Calculated properties

- NbZrSc14 (Amm2): r²SCAN electric field gradient (EFG) V_zz at zirconium nuclei -3.63 ×10²¹ V/m², EFG asymmetry (Zr) 0.70, Zr NQCC (absolute value) 15.4 MHz, highest pure quadrupole resonance frequency of zirconium 4.29 MHz, electric field gradient (EFG) V_zz at niobium nuclei 7.17 ×10²¹ V/m², EFG asymmetry (Nb) 0.14